| Compound | Case | Theory | Remark | Result |
|---|---|---|---|---|
| W(110) with a (2×1) array of threefold-coordinated O adatoms at a coverage of 0.5 ML | reaction MoO2Cl2 → MoO2Cl* + Cl*, surface cell area 1.13 nm² | rev-vdW-DF2//r2SCAN+rVV10 | not checked against measurements; a structure isn't fully relaxed; other bonds change too | reaction energy with the products still adsorbed and the surface annealed, referenced to the separated reactants -2.43 eV |
| clean (100) surface of TiN | reaction Ir(acac)3 → IrC5H7O2* + C5H7O2* + C5H7O2* (in which further bonds part too; Ir(acac)3 = tris(acetylacetonato)iridium), surface cell area 1.78 nm² | optB88-vdW//r2SCAN+rVV10 | not checked against measurements; other bonds change too | reaction energy with the products still adsorbed and the surface annealed, referenced to the separated reactants -5.36 eV |
| clean Cu(110) surface | reaction Ru(tmm)(CO)3 → Ru(CO)3* + tmm* (Ru(tmm)(CO)3 = tricarbonyl(trimethylenemethane)ruthenium) at a full inhibitor layer of (dimethylamino)trimethylsilane (bound by SiMe3(NMe2) → SiC5H14N* + ½ H2; 1.9 per nm²), less one molecule per cell,, surface cell area 1.08 nm² | rev-vdW-DF2//r2SCAN+rVV10 | not checked against measurements | reaction energy before product desorption, relative to the separated reactants -1.73 eV |
| a-Al₂O₃ with an OH site density of 7.2 sites/nm² | reaction O-[C3H9Si]* + MoO2(acac)2 → O-MoO(acac)2(O[C3H9Si])* (MoO2(acac)2 = bis(acetylacetonato)dioxomolybdenum) at a full inhibitor layer of (dimethylamino)trimethylsilane (bound by SiMe3(NMe2) + H* → SiC3H9* + C2H7N; 2.7 per nm²), less one molecule per cell,, surface cell area 1.11 nm² | rev-vdW-DF2//r2SCAN+rVV10 | not checked against measurements; one patch of a glass that a learned potential made; the slab has a lower form | reaction energy before product desorption, relative to the separated reactants -0.83 eV |
| OH-terminated a-MoO₃ (4.1 OH/nm²) as a model for molybdenum native oxide | reaction [C4H9O3P]H* + Hf(NMe2)4 → [C4H9O3P]Hf(NMe2)3* + HNMe2 (Hf(NMe2)4 = tetrakis(dimethylamido)hafnium) at a full inhibitor layer of butylphosphonic acid (bound by BuPO3H2 + OH* → PC4H10O3* + H2O; 3.4 per nm²), less one molecule per cell,, surface cell area 1.46 nm² | r2SCAN+rVV10 | not checked against measurements; its electronic state is in doubt; may be too low, as electrons probably enter the slab's coarsely sampled conduction band; one patch of a glass that a learned potential made; the reference layer relaxed to a lower form | ΔE_rxn (separated reactants → separated products) -2.04 eV |
| amorphous HfO2 with 6.7 OH per nm² | reaction C6H15Si* + H2O → C6H16OSi + H* at a full inhibitor layer of butyl(dimethylamino)dimethylsilane (bound by SiMe2(nBu)(NMe2) + H* → SiC6H15* + C2H7N; 2.5 per nm²), 1.19 nm² cell | optB88-vdW//r2SCAN+rVV10 | r2SCAN+rVV10 missed its lab check on layers' densities and losses; one patch of a glass that a learned potential made; other bonds change too | ΔE_rxn (separated reactants → separated products) 1.30 eV; energy cost of desorbing the volatile by-product 1.49 eV |
| amorphous TiO2 with 4.1 OH per nm², carrying the product of Mo(C6H6)2 → Mo(C6H6)* + C6H6 | reaction Mo(C6H6)* + H2 → Mo(H2)* + C6H6 (with the co-reactant's H-H bond parted), 1.46 nm² cell | r2SCAN+rVV10 | not checked against measurements; one patch of a glass that a learned potential made; the precursor's own reaction is doubtful | ΔE_rxn (separated reactants → separated products) 1.26 eV |
| methylated amorphous SiO2 (a model of SiOCH), with 2.8 Si-CH3 and 1.4 OH per nm², carrying the product of O-H* + Mo(C6H6)2 → O-Mo(C6H6)(C6H6·H)* | reaction Mo(C6H6)(C6H6·H)* + H2 → Mo(C6H6·H)(H2)* + C6H6 (with the co-reactant's H-H bond parted), 1.45 nm² cell | ωB97M-V//r2SCAN+rVV10 | not checked against measurements; one patch of a glass that a learned potential made; the slab may have a lower form | ΔE_rxn (separated reactants → separated products) 0.81 eV |
| clean Ru(0001) surface | reaction HfCl4 → HfCl3* + Cl* at a full inhibitor layer of acetone (bound by acetone → C3H5O* + ½ H2; 4.4 per nm²), surface cell area 1.57 nm² | r2SCAN+rVV10 | not checked against measurements; the inhibitors move aside, over an unknown barrier | reaction energy before product desorption, relative to the separated reactants -1.46 eV |
| a-WO₃ surface (4.1 OH nm⁻²) representing the native oxide of tungsten | reaction O-H* + MoO2Cl2 → O-MoO2Cl* + HCl at a full inhibitor layer of butylphosphonic acid (bound by BuPO3H2 + OH* → PC4H10O3* + H2O; 1.4 per nm²), surface cell area 1.46 nm² | optB88-vdW//r2SCAN+rVV10 | not checked against measurements; one patch of a glass that a learned potential made | reaction energy before product desorption, relative to the separated reactants -0.53 eV; ΔE_rxn (separated reactants → separated products) -0.04 eV |
| hydroxylated m-ZrO₂(1̄11) with 4.5 bridging OH/nm² | reaction Ru(tmm)(CO)3 → Ru(tmm)(CO)2* + CO (Ru(tmm)(CO)3 = tricarbonyl(trimethylenemethane)ruthenium) at a full inhibitor layer of ethanol (bound by EtOH + OH* → C2H5O* + H2O; 4.5 per nm²), surface cell area 1.33 nm² | r2SCAN+rVV10 | not checked against measurements; other bonds change too | reaction energy before product desorption, relative to the separated reactants 2.39 eV; ΔE_rxn (separated reactants → separated products) 1.62 eV |
| clean Co(0001) surface | reaction C4H7O* → C3H7* + CO* at a full inhibitor layer of butanal (bound by butanal → C4H7O* + ½ H2; 6.1 per nm²), surface cell area 1.47 nm² | r2SCAN+rVV10 | this method missed its lab check on layers' densities and losses; the products may lie far above their lowest places | ΔE_rxn to the adsorbed products 0.52 eV |
| a-Si₃N₄ slab terminated by NH₂ (4.3 nm⁻²) and NH (4.3 nm⁻²) | reaction N-H* + Ru(EtCp)2 → N-Ru(EtCp)* + EtCpH (Ru(EtCp)2 = bis(ethylcyclopentadienyl)ruthenium) at a full inhibitor layer of 1,2-ethanedithiol (bound by ethanedithiol + NH2* → C2H5S2* + NH3; 3.4 per nm²), surface cell area 1.16 nm² | ωB97M-V//r2SCAN+rVV10 | not checked against measurements; its edge-sharing tetrahedra may be unusually reactive; one patch of a glass that a learned potential made; the reference layer relaxed to a lower form; the slab has a lower form | reaction energy before product desorption, relative to the separated reactants 2.19 eV |
| bare Ta(110) | reaction RuO4 → Ru* + O* + O* + O* + O* (in which further bonds part too), 1.23 nm² cell | r2SCAN+rVV10 | not checked against measurements; other bonds change too | reaction energy before product desorption, relative to the separated reactants -17.40 eV |
| disordered RuO₂ layer on Ru(0001), with 3.8 OH per nm² (a model of ruthenium's native oxide) | reaction O-H* + AlMe3 → O-AlMe2* + CH4 (AlMe3 = trimethylaluminium), surface cell area 1.57 nm² | rev-vdW-DF2//r2SCAN+rVV10 | not checked against measurements; its electronic state is in doubt; one patch of a glass that a learned potential made; the reference surface relaxed to a lower form | reaction energy before product desorption, relative to the separated reactants -2.27 eV; ΔE_rxn (separated reactants → separated products) -2.13 eV; ΔEr for non-interacting reactants going to non-interacting products, with the surface annealed -2.24 eV; energy cost of desorbing the volatile by-product 0.13 eV |
| Si(100)-(2×1), with one H on each dimer atom, carrying the product of MoOF4 → MoOF4* (with new covalent bonds, with further changes of bonds) | reaction MoF4(μ-O)* + H2 → MoHF3(μ-O)* + HF, 1.18 nm² cell | HSE06-D3(BJ)//r2SCAN+rVV10 | not checked against measurements; other bonds change too; the precursor's own reaction is doubtful | reaction energy before product desorption, relative to the separated reactants 0.21 eV; ΔE_rxn (separated reactants → separated products) 0.44 eV; energy cost of desorbing the volatile by-product 0.23 eV |